Calculated properties

formula  symmetry  functional  result
tetragonal Ba2ZnH6  I4/mmm  PBEsol  mass per unit volume 4.891 g cm⁻³; ⟨dNN⟩ 2.139 Å; lattice constant a 4.011 Å; lattice parameter c 14.61 Å; average distance from the Ba site to its 8 nearest neighbors 2.709 Å
orthorhombic CaMgAsI  Pmm2  PBEsol  low-frequency dielectric constant 10